formula	system	method	remark	electronic reaction energy [eV]	reaction free energy with each gas at 1 bar (200 °C) [eV]	reaction free energy with each gas at 1 bar (300 °C) [eV]	reaction free energy with each gas at 1 bar (400 °C) [eV]
reaction Co(Me-amd)2(g) + 7 CH3CH2OH(g) → Co(s) + 7 CH3CHO(g) + 2 N2(g) + 8 CH4(g)	Me-amd: N,N'-dimethylacetamidinate	rev-vdW-DF2	this method missed its lab check, putting depositions too far uphill	-1.10	-8.35	-9.60	-10.85